Simulation summary

| Crystal | Symmetry | Theory | me* [mₑ] |
|---|---|---|---|
| Ca2PbSnO6 | I4/m | GGA-PBEsol | 0.24 |